Relaxed structures from a DFT study of Ge on Hf's site in a stack of monoclinic HfO2(010) between Mo(110) electrodes with 5.6 more O per nm²

They can include metastable forms and reference structures, such as a clean host or a free molecule. Learned potentials proposed many of the starting structures, and made any amorphous part.

A periodic cell (GeHf55Mo75O124), relaxed in r2SCAN:
255
Lattice="10.59 0 0 -1.6816 10.0883 0 -0.1836 -0.7258 30.254" pbc="T T T"
Mo 4.973 2.482 0.049
Mo 7.864 5.641 0.011
Mo 7.562 0.498 0.1
Mo 7.629 3.087 0.089
Mo -0.214 3.84 0.115
Mo -0.065 6.455 0.07
Mo 8.123 8.348 0.054
Mo 0.195 9.115 0.113
Mo 6.17 1.393 2.147
Mo 3.741 3.439 2.136
Mo 3.988 6.127 2.119
Mo 4.221 8.791 2.115
Mo 6.983 9.501 2.146
Mo 0.77 0.047 2.159
Mo 3.476 0.724 2.17
Mo 8.96 2.098 2.236
Mo 1.02 2.719 2.171
Mo 6.439 4.107 2.239
Mo 9.13 4.777 2.247
Mo 1.288 5.449 2.216
Mo 6.659 6.789 2.203
Mo -1.183 7.426 2.218
Mo 1.524 8.105 2.21
Mo 7.416 0.414 4.374
Mo 10.108 1.082 4.4
Mo 2.244 1.755 4.384
Mo 4.942 2.417 4.384
Mo 7.655 3.1 4.391
Mo -0.198 3.779 4.43
Mo 2.514 4.462 4.382
Mo 5.186 5.112 4.395
Mo 7.931 5.794 4.417
Mo 0.048 6.454 4.44
Mo 2.763 7.141 4.396
Mo 5.473 7.806 4.382
Mo 8.189 8.481 4.424
Mo 0.297 9.143 4.422
Mo 3.023 9.821 4.37
Mo 6.433 4.13 6.519
Mo 3.477 0.734 6.614
Mo 6.194 1.399 6.562
Mo 8.919 2.083 6.61
Mo 1.05 2.775 6.554
Mo 3.713 3.444 6.645
Mo 9.154 4.773 6.62
Mo 6.668 6.795 6.628
Mo 1.524 8.158 6.622
Mo 4.246 8.803 6.585
Mo 6.959 9.476 6.61
Mo 0.768 0.041 6.65
Mo 1.273 5.484 6.679
Mo 3.969 6.134 6.665
Mo -1.209 7.43 6.683
Mo 5.105 2.514 8.624
Mo 3.029 9.784 8.641
Mo 10.212 1.317 8.711
Mo 7.53 3.008 8.748
Mo 7.833 5.639 8.729
Mo 7.441 0.387 8.81
Mo 5.454 7.825 8.822
Mo 0.181 9.156 8.765
Mo 2.167 1.708 8.851
Mo -0.194 3.898 8.857
Mo 2.411 4.271 8.863
Mo 5.251 5.053 8.872
Mo 0.103 6.512 8.851
Mo 2.724 7.256 8.873
Mo 7.988 8.497 8.922
O 9.352 0.126 10.027
O 4.507 1.221 10.039
O 3.558 5.455 10.07
O 9.434 5.431 10.158
O -1.109 8.116 10.447
O -0.39 2.631 10.585
O 2.427 2.877 10.6
O 1.342 7.141 10.641
O 4.061 7.9 10.553
O 6.78 7.928 10.562
O 2.078 0.172 10.66
O 6.541 5.373 10.715
O 7.38 2.936 10.797
O 7.013 0.328 10.899
Hf 8.165 6.63 11.431
Hf 8.663 1.458 11.541
Hf 3.505 1.352 11.715
Hf 2.91 6.453 11.732
Hf 0.257 8.604 11.945
Hf 0.923 3.463 11.971
Ge 6.692 4.056 12.043
Hf 5.456 8.734 11.977
O 2.659 4.672 12.613
O 1.997 9.636 12.585
O 8.828 -0.244 12.727
O 8.14 4.892 12.685
O -1.154 7.344 12.975
O 2.151 2.237 13.113
O 4.776 2.201 13.072
O -0.459 2.251 13.07
O 4.149 7.342 13.097
O 6.795 7.328 13.088
O 7.484 2.478 13.171
O 1.509 7.291 13.199
O 5.476 4.69 13.269
O 1.003 -0.32 13.42
O 0.114 4.744 13.364
O 6.262 -0.299 13.537
Hf 3.686 3.651 14.084
Hf 8.16 8.737 14.086
Hf 9.005 3.682 14.166
Hf 2.893 8.726 14.208
Hf 6.255 1.464 14.55
Hf 5.53 6.455 14.545
Hf 0.951 1.362 14.612
Hf 0.172 6.437 14.573
O 4.508 0.374 15.248
O 3.786 5.395 15.164
O 9.842 0.337 15.263
O 9.056 5.399 15.271
O 2.424 2.786 15.583
O 6.897 7.845 15.599
O -0.231 2.807 15.693
O 5.059 2.832 15.682
O 7.728 2.811 15.652
O -1.038 7.841 15.668
O 1.614 7.844 15.67
O 4.273 7.816 15.687
O 1.123 5.377 16.017
O 6.401 5.383 16.019
O 1.89 0.358 16.096
O 7.17 0.388 16.08
Hf 3.637 1.427 16.739
Hf 8.923 1.415 16.738
Hf 2.849 6.43 16.705
Hf 8.117 6.47 16.726
Hf 1.07 3.665 17.157
Hf 6.365 3.667 17.161
Hf 0.236 8.697 17.168
Hf 5.524 8.731 17.155
O 3.646 -0.32 17.835
O 8.939 -0.325 17.826
O 2.832 4.7 17.792
O 8.098 4.729 17.826
O -0.363 2.28 18.202
O 4.935 2.282 18.201
O -1.193 7.329 18.196
O 4.096 7.328 18.195
O 2.28 2.287 18.279
O 7.579 2.284 18.288
O 1.463 7.304 18.282
O 6.745 7.324 18.265
O 0.171 4.724 18.64
O 5.456 4.729 18.649
O 1.01 -0.333 18.672
O 6.301 -0.334 18.671
Hf 3.721 3.679 19.322
Hf 9.01 3.68 19.312
Hf 2.872 8.711 19.312
Hf 8.171 8.719 19.316
Hf 5.455 6.467 19.743
Hf 1.001 1.407 19.752
Hf 6.301 1.408 19.756
Hf 0.172 6.454 19.756
O 4.558 0.36 20.422
O 9.851 0.368 20.411
O 3.708 5.42 20.4
O 9.013 5.42 20.4
O 2.438 2.799 20.794
O 7.728 2.811 20.782
O 1.59 7.857 20.793
O 6.881 7.862 20.781
O -0.214 2.809 20.863
O 5.08 2.806 20.86
O -1.055 7.85 20.87
O 4.236 7.843 20.888
O 1.077 5.406 21.243
O 6.361 5.42 21.233
O 1.908 0.37 21.261
O 7.21 0.369 21.251
Hf 3.652 1.409 21.908
Hf 8.949 1.429 21.906
Hf 2.807 6.47 21.92
Hf 8.098 6.476 21.897
Hf 1.077 3.654 22.338
Hf 6.362 3.683 22.323
Hf 0.233 8.714 22.346
Hf 5.512 8.721 22.352
O 3.645 -0.31 23.043
O 8.943 -0.304 23.021
O 2.816 4.723 22.995
O 8.103 4.734 22.968
O -0.344 2.269 23.379
O 4.932 2.284 23.369
O 7.583 2.291 23.42
O -1.206 7.347 23.384
O 1.442 7.325 23.43
O 4.076 7.343 23.428
O 6.73 7.33 23.435
O 2.294 2.281 23.481
O 6.269 -0.307 23.824
O 0.17 4.725 23.808
O 5.453 4.725 23.826
O 1.037 -0.316 23.862
Hf 3.708 3.676 24.485
Hf 9.01 3.693 24.457
Hf 2.879 8.76 24.537
Hf 8.192 8.75 24.477
Hf 6.279 1.446 24.912
Hf 0.173 6.436 24.909
Hf 5.462 6.448 24.937
Hf 1.039 1.396 24.994
O 3.736 5.363 25.631
O 9.015 5.424 25.57
O 9.961 0.316 25.693
O 4.616 0.362 25.732
O 7.688 2.872 25.889
O 1.603 7.803 25.919
O 6.936 7.868 25.911
O -0.26 2.811 25.987
O 5.085 2.824 26.01
O 2.386 2.876 25.995
O -1.014 7.851 26.086
O 4.259 7.776 26.18
O 7.304 0.335 26.262
O 1.038 5.407 26.434
O 6.407 5.473 26.415
O 2.094 0.363 26.477
Hf 8.884 1.516 27.039
Hf 2.79 6.368 27.126
Hf 8.165 6.503 27.124
Hf 3.689 1.669 27.155
Hf 0.305 8.653 27.436
Hf 5.689 8.758 27.376
Hf 6.423 3.741 27.517
Hf 0.879 3.615 27.585
O 8.085 4.833 28.228
O 7.395 2.185 28.32
O 8.705 -0.093 28.392
O 1.974 7.804 28.444
O -0.454 2.232 28.491
O 2.173 2.347 28.519
O 4.727 3.059 28.502
O 2.144 4.946 28.538
O 6.806 7.381 28.483
O -0.889 7.213 28.649
O 3.947 0.478 28.837
O 4.217 6.069 28.827
O 1.104 -0.27 28.93
O 4.498 8.794 29.031
Mo 9.922 0.386 30.08
Mo 2.125 1.006 30.21
Mo 2.184 3.669 30.236
Mo 5.011 4.46 30.17
Mo 2.486 6.343 30.173
Mo 5.39 7.071 30.178
Mo 2.67 9 30.19

A periodic cell (GeHf55Mo75O124), relaxed in r2SCAN:
255
Lattice="10.59 0 0 -1.6816 10.0883 0 -0.1836 -0.7258 30.254" pbc="T T T"
Mo 7.86 5.646 0.015
Mo 7.56 0.501 0.109
Mo 4.971 2.495 0.059
Mo 7.632 3.095 0.095
Mo -0.213 3.835 0.131
Mo -0.065 6.465 0.085
Mo 8.117 8.356 0.067
Mo 0.195 9.119 0.121
Mo 3.988 6.135 2.133
Mo 4.221 8.802 2.128
Mo 0.772 0.057 2.169
Mo 3.478 0.734 2.183
Mo 6.172 1.4 2.16
Mo 8.956 2.103 2.25
Mo 1.02 2.729 2.186
Mo 3.745 3.45 2.151
Mo 1.29 5.46 2.228
Mo 6.658 6.796 2.218
Mo -1.184 7.433 2.231
Mo 1.525 8.115 2.219
Mo 6.983 9.507 2.159
Mo 6.441 4.117 2.253
Mo 9.128 4.786 2.254
Mo 7.408 0.429 4.399
Mo 10.107 1.09 4.41
Mo 2.252 1.768 4.403
Mo 4.944 2.433 4.395
Mo 7.657 3.116 4.403
Mo -0.201 3.784 4.443
Mo 2.513 4.473 4.398
Mo 5.188 5.121 4.417
Mo 7.92 5.794 4.441
Mo 0.048 6.465 4.448
Mo 2.771 7.159 4.416
Mo 5.47 7.816 4.401
Mo 8.192 8.494 4.435
Mo 0.305 9.157 4.434
Mo 3.023 9.832 4.387
Mo 3.506 0.781 6.638
Mo 6.192 1.416 6.553
Mo 8.913 2.088 6.621
Mo 1.06 2.789 6.563
Mo 6.397 4.112 6.585
Mo 9.164 4.792 6.636
Mo 6.672 6.803 6.628
Mo 1.526 8.172 6.647
Mo 4.246 8.845 6.632
Mo 6.953 9.473 6.63
Mo 0.771 0.062 6.661
Mo 3.727 3.459 6.682
Mo 1.273 5.489 6.679
Mo 3.964 6.154 6.673
Mo -1.204 7.448 6.692
Mo 4.754 -0.203 8.702
Mo 10.188 1.315 8.695
Mo 7.565 2.977 8.742
Mo 7.862 5.655 8.738
Mo 0.237 9.207 8.746
Mo 2.247 1.74 8.827
Mo 2.418 4.317 8.845
Mo 5.268 5.133 8.848
Mo 5.448 7.813 8.845
Mo 7.404 0.429 8.853
Mo 5.068 2.438 8.857
Mo -0.203 3.923 8.867
Mo 0.078 6.557 8.938
Mo 2.71 7.264 8.891
Mo 8.006 8.478 8.912
O 9.3 0.115 9.999
O 3.546 5.486 10.06
O 9.428 5.43 10.201
O -0.964 8.147 10.279
O -0.287 2.542 10.54
O 4.05 7.948 10.525
O 2.182 0.262 10.61
O 2.417 2.92 10.561
O 6.491 5.332 10.649
O 1.362 7.13 10.638
O 6.798 7.898 10.565
O 7.711 3.059 10.734
O 6.984 0.38 10.941
O 5.119 2.912 10.924
Hf 8.714 1.455 11.547
Hf 8.094 6.52 11.491
Hf 3.71 1.499 11.558
Hf 2.905 6.44 11.748
Ge 6.473 3.869 11.861
Hf 0.308 8.699 11.908
Hf 0.931 3.434 11.96
Hf 5.458 8.746 11.982
O 2.075 9.691 12.492
O 2.59 4.683 12.628
O 8.845 -0.273 12.705
O 7.937 4.831 12.67
O -1.171 7.361 12.893
O 2.169 2.197 13.028
O -0.489 2.252 13.054
O 7.406 2.404 13.088
O 4.143 7.343 13.074
O 6.769 7.313 13.082
O 5.384 4.645 13.222
O 1.49 7.345 13.17
O 4.689 2.07 13.284
O 0.029 4.752 13.286
O -0.669 9.766 13.382
O 6.288 -0.322 13.558
Hf 3.665 3.631 14.075
Hf 8.915 3.696 14.088
Hf 8.164 8.712 14.069
Hf 2.886 8.754 14.176
Hf 0.156 6.423 14.524
Hf 5.509 6.398 14.517
Hf 0.959 1.365 14.578
Hf 6.239 1.456 14.56
O 9.857 0.32 15.235
O 3.768 5.377 15.165
O 9.021 5.401 15.212
O 4.542 0.313 15.324
O 2.397 2.765 15.561
O 7.707 2.8 15.605
O -1.036 7.822 15.629
O 1.609 7.834 15.648
O 6.896 7.825 15.581
O -0.248 2.798 15.661
O 5.035 2.825 15.73
O 4.272 7.789 15.663
O 1.1 5.366 15.972
O 6.392 5.363 16.004
O 1.892 0.342 16.06
O 7.186 0.375 16.081
Hf 3.627 1.419 16.736
Hf 8.925 1.404 16.7
Hf 2.837 6.429 16.679
Hf 8.108 6.457 16.698
Hf 1.046 3.657 17.125
Hf 0.232 8.686 17.142
Hf 5.519 8.716 17.128
Hf 6.351 3.655 17.159
O 8.942 -0.336 17.803
O 2.81 4.694 17.773
O 8.097 4.718 17.802
O 3.616 -0.322 17.85
O -0.374 2.273 18.185
O 4.918 2.266 18.222
O -1.202 7.323 18.169
O 4.083 7.319 18.182
O 2.261 2.284 18.263
O 7.571 2.276 18.269
O 1.451 7.295 18.267
O 6.737 7.312 18.252
O 0.158 4.718 18.622
O 5.443 4.721 18.64
O 0.998 -0.34 18.653
O 6.294 -0.346 18.658
Hf 3.701 3.677 19.304
Hf 9.001 3.671 19.291
Hf 2.863 8.704 19.298
Hf 8.162 8.712 19.292
Hf 0.99 1.397 19.732
Hf 6.29 1.398 19.741
Hf 0.163 6.446 19.738
Hf 5.445 6.464 19.729
O 4.557 0.347 20.424
O 9.841 0.36 20.398
O 3.696 5.415 20.39
O 9.001 5.413 20.384
O 2.428 2.792 20.785
O 7.718 2.804 20.771
O 1.582 7.85 20.785
O 6.873 7.857 20.771
O -0.222 2.801 20.853
O 5.069 2.8 20.86
O -1.061 7.841 20.858
O 4.23 7.835 20.885
O 7.203 0.363 21.247
O 1.066 5.4 21.234
O 6.351 5.416 21.225
O 1.902 0.365 21.251
Hf 3.646 1.405 21.895
Hf 8.942 1.423 21.891
Hf 2.8 6.465 21.909
Hf 8.091 6.471 21.881
Hf 1.068 3.648 22.325
Hf 6.354 3.678 22.312
Hf 0.226 8.708 22.332
Hf 5.506 8.715 22.342
O 3.637 -0.313 23.039
O 8.938 -0.308 23.014
O 2.808 4.719 22.989
O 8.098 4.73 22.96
O -0.352 2.266 23.373
O 4.924 2.279 23.37
O 7.576 2.288 23.416
O -1.214 7.343 23.378
O 1.434 7.323 23.427
O 4.067 7.339 23.427
O 6.723 7.327 23.432
O 2.286 2.279 23.479
O 6.265 -0.313 23.826
O 0.164 4.72 23.804
O 5.447 4.721 23.825
O 1.031 -0.321 23.859
Hf 9.003 3.69 24.448
Hf 3.701 3.675 24.477
Hf 8.184 8.747 24.468
Hf 2.87 8.76 24.528
Hf 6.273 1.443 24.906
Hf 0.165 6.432 24.901
Hf 5.455 6.446 24.931
Hf 1.032 1.392 24.986
O 3.729 5.36 25.633
O 9.008 5.422 25.569
O 9.952 0.315 25.689
O 4.608 0.36 25.733
O 7.684 2.87 25.889
O 1.598 7.801 25.92
O 6.931 7.868 25.911
O -0.264 2.809 25.986
O 5.081 2.821 26.012
O 2.381 2.874 25.998
O -1.02 7.847 26.088
O 4.255 7.772 26.187
O 7.295 0.339 26.27
O 1.033 5.407 26.433
O 6.4 5.475 26.418
O 2.088 0.362 26.481
Hf 8.882 1.516 27.039
Hf 2.785 6.37 27.123
Hf 8.158 6.502 27.12
Hf 3.685 1.668 27.152
Hf 0.298 8.651 27.432
Hf 5.685 8.758 27.377
Hf 6.421 3.739 27.514
Hf 0.879 3.614 27.579
O 8.079 4.838 28.234
O 7.397 2.191 28.328
O 8.706 -0.091 28.395
O -0.457 2.238 28.495
O 2.171 2.354 28.523
O 4.727 3.064 28.507
O 2.135 4.953 28.545
O 6.805 7.385 28.491
O 1.97 7.807 28.451
O -0.89 7.214 28.659
O 4.212 6.072 28.839
O 1.11 -0.268 28.936
O 3.939 0.489 28.852
O 4.498 8.8 29.039
Mo 9.924 0.39 30.08
Mo 2.128 1.016 30.211
Mo 2.18 3.673 30.242
Mo 5.012 4.468 30.177
Mo 2.485 6.353 30.175
Mo 5.389 7.079 30.183
Mo 2.666 9.006 30.198

A periodic cell (GeHf55Mo75O124), relaxed in r2SCAN:
255
Lattice="10.59 0 0 -1.6816 10.0883 0 -0.1836 -0.7258 30.254" pbc="T T T"
Mo 5.006 2.49 0.046
Mo 7.895 5.642 0.004
Mo 8.159 8.344 0.04
Mo 7.595 0.497 0.099
Mo 7.662 3.091 0.087
Mo -0.183 3.833 0.115
Mo -0.034 6.454 0.072
Mo 0.243 9.106 0.101
Mo 0.811 0.04 2.15
Mo 6.21 1.39 2.15
Mo 3.784 3.437 2.133
Mo 4.029 6.126 2.119
Mo 4.263 8.791 2.115
Mo 7.024 9.496 2.141
Mo 3.52 0.722 2.168
Mo 9.003 2.094 2.232
Mo 1.064 2.716 2.17
Mo 6.483 4.107 2.236
Mo 9.173 4.775 2.245
Mo 1.329 5.447 2.213
Mo 6.701 6.787 2.202
Mo -1.139 7.424 2.212
Mo 1.568 8.102 2.209
Mo 7.465 0.412 4.366
Mo 10.158 1.075 4.394
Mo 2.292 1.75 4.381
Mo 4.988 2.417 4.372
Mo 7.703 3.094 4.387
Mo -0.152 3.768 4.424
Mo 2.557 4.46 4.385
Mo 5.233 5.109 4.398
Mo 7.981 5.794 4.41
Mo 0.1 6.45 4.435
Mo 2.809 7.14 4.391
Mo 5.522 7.803 4.38
Mo 8.24 8.477 4.422
Mo 0.348 9.139 4.417
Mo 3.072 9.816 4.37
Mo 6.483 4.128 6.5
Mo 0.83 0.035 6.649
Mo 3.538 0.732 6.597
Mo 6.244 1.389 6.563
Mo 8.977 2.063 6.604
Mo 1.114 2.764 6.555
Mo 3.765 3.427 6.643
Mo 9.229 4.77 6.599
Mo 6.723 6.793 6.631
Mo 1.568 8.134 6.631
Mo 4.295 8.8 6.571
Mo 7.014 9.462 6.605
Mo 1.331 5.458 6.667
Mo 4.022 6.133 6.665
Mo -1.152 7.427 6.679
Mo 3.063 9.777 8.632
Mo 10.287 1.287 8.701
Mo 5.172 2.527 8.651
Mo 7.636 2.988 8.692
Mo 7.931 5.629 8.707
Mo 7.462 0.353 8.818
Mo 5.276 5.051 8.829
Mo 0.249 9.164 8.764
Mo 2.271 1.704 8.867
Mo -0.146 3.902 8.858
Mo 2.474 4.289 8.856
Mo 0.121 6.525 8.94
Mo 2.752 7.254 8.891
Mo 5.479 7.878 8.862
Mo 8.034 8.472 8.909
O 9.393 0.105 10.001
O 4.425 1.211 9.981
O 3.606 5.472 10.074
O 9.467 5.413 10.199
O -0.937 8.07 10.247
O 6.607 5.403 10.441
O -0.211 2.521 10.523
O 4.105 7.904 10.55
O 2.48 2.923 10.585
O 1.401 7.12 10.638
O 6.826 7.905 10.56
O 2.069 0.198 10.656
O 7.851 3.002 10.656
O 7.054 0.362 10.897
Hf 8.063 6.463 11.527
Hf 8.782 1.419 11.579
Ge 6.386 3.791 11.584
Hf 3.522 1.381 11.75
Hf 2.926 6.436 11.768
Hf 0.246 8.621 11.942
Hf 0.928 3.468 11.972
Hf 5.464 8.751 12.003
O 2.569 4.686 12.633
O 7.856 4.753 12.609
O 1.989 9.636 12.559
O 7.194 9.762 12.687
O -1.204 7.345 12.903
O -0.443 2.264 13.042
O 2.123 2.222 13.089
O 6.741 7.291 13.099
O 4.102 7.381 13.108
O 4.713 2.148 13.186
O 7.595 2.188 13.175
O 1.46 7.295 13.192
O -0.017 4.757 13.284
O -0.683 9.749 13.417
O 6.248 -0.312 13.544
O 5.259 4.794 13.453
Hf 3.687 3.716 14.125
Hf 8.857 3.676 14.056
Hf 8.138 8.697 14.103
Hf 2.853 8.732 14.234
Hf 6.23 1.474 14.532
Hf 0.912 1.372 14.609
Hf 0.11 6.402 14.553
Hf 5.429 6.424 14.572
O 9.805 0.33 15.237
O 8.925 5.416 15.175
O 4.475 0.359 15.277
O 3.637 5.433 15.262
O 2.35 2.785 15.604
O 7.645 2.852 15.628
O -1.075 7.819 15.646
O 6.864 7.864 15.615
O -0.303 2.805 15.669
O 4.994 2.842 15.723
O 1.549 7.845 15.673
O 4.196 7.852 15.72
O 1.005 5.384 16.037
O 1.842 0.355 16.093
O 7.136 0.402 16.086
O 6.309 5.421 16.099
Hf 3.591 1.433 16.737
Hf 8.874 1.431 16.701
Hf 8.062 6.46 16.709
Hf 2.764 6.463 16.751
Hf 1.007 3.653 17.142
Hf 5.487 8.742 17.146
Hf 6.309 3.672 17.163
Hf 0.185 8.699 17.158
O 3.595 -0.318 17.845
O 8.908 -0.304 17.817
O 2.749 4.712 17.823
O 8.07 4.727 17.812
O -0.407 2.282 18.193
O 4.885 2.282 18.224
O -1.245 7.335 18.184
O 4.047 7.332 18.223
O 2.233 2.287 18.288
O 7.538 2.29 18.282
O 1.4 7.321 18.302
O 6.701 7.339 18.277
O 0.967 -0.33 18.676
O 6.261 -0.327 18.677
O 0.122 4.722 18.654
O 5.412 4.727 18.676
Hf 3.668 3.69 19.317
Hf 8.968 3.683 19.298
Hf 2.828 8.728 19.316
Hf 8.124 8.728 19.298
Hf 0.96 1.408 19.744
Hf 6.261 1.418 19.748
Hf 5.412 6.476 19.741
Hf 0.122 6.452 19.754
O 4.524 0.367 20.433
O 9.809 0.373 20.41
O 3.667 5.426 20.414
O 8.961 5.425 20.397
O 2.4 2.807 20.805
O 7.689 2.818 20.784
O 1.554 7.864 20.805
O 6.844 7.872 20.789
O -0.252 2.813 20.866
O 5.041 2.812 20.875
O -1.094 7.854 20.872
O 4.199 7.852 20.904
O 6.321 5.433 21.247
O 1.875 0.379 21.265
O 7.174 0.379 21.258
O 1.036 5.416 21.254
Hf 3.622 1.42 21.906
Hf 8.917 1.436 21.896
Hf 2.775 6.478 21.918
Hf 8.064 6.484 21.89
Hf 1.048 3.658 22.327
Hf 6.333 3.69 22.315
Hf 0.204 8.717 22.333
Hf 5.485 8.727 22.343
O 3.617 -0.3 23.048
O 8.917 -0.294 23.023
O 2.786 4.731 23.003
O 8.079 4.741 22.969
O -0.369 2.272 23.382
O 4.906 2.288 23.381
O 7.558 2.299 23.424
O 1.414 7.337 23.439
O 4.05 7.347 23.441
O 6.704 7.34 23.441
O -1.231 7.351 23.388
O 2.269 2.29 23.49
O 6.248 -0.303 23.832
O 0.148 4.726 23.814
O 5.43 4.729 23.835
O 1.013 -0.312 23.865
Hf 8.987 3.699 24.445
Hf 3.685 3.686 24.478
Hf 2.856 8.771 24.526
Hf 8.169 8.758 24.465
Hf 6.262 1.452 24.906
Hf 0.153 6.438 24.9
Hf 5.442 6.455 24.932
Hf 1.018 1.401 24.984
O 3.718 5.367 25.64
O 8.995 5.429 25.567
O 9.945 0.319 25.697
O 4.602 0.366 25.741
O 7.676 2.877 25.893
O 1.595 7.808 25.925
O 6.926 7.873 25.913
O -0.272 2.819 25.988
O 5.074 2.83 26.016
O 2.372 2.882 26.007
O -1.029 7.852 26.091
O 4.25 7.78 26.197
O 7.291 0.349 26.273
O 1.021 5.42 26.443
O 6.393 5.484 26.423
O 2.084 0.37 26.478
Hf 8.883 1.524 27.037
Hf 2.782 6.381 27.122
Hf 8.154 6.504 27.113
Hf 3.688 1.67 27.151
Hf 0.296 8.658 27.413
Hf 5.689 8.766 27.368
Hf 6.422 3.744 27.505
Hf 0.891 3.614 27.566
O 8.087 4.836 28.224
O 7.403 2.197 28.327
O 8.713 -0.087 28.395
O -0.436 2.229 28.488
O 2.184 2.349 28.527
O 4.739 3.062 28.511
O 2.158 4.946 28.533
O 6.815 7.391 28.49
O 1.96 7.815 28.462
O -0.886 7.217 28.666
O 3.969 0.489 28.844
O 4.23 6.076 28.831
O 1.134 -0.272 28.936
O 4.519 8.793 29.04
Mo 9.949 0.391 30.072
Mo 2.156 1.006 30.208
Mo 2.206 3.673 30.227
Mo 5.034 4.467 30.173
Mo 2.524 6.341 30.169
Mo 5.419 7.073 30.173
Mo 2.697 9.007 30.194
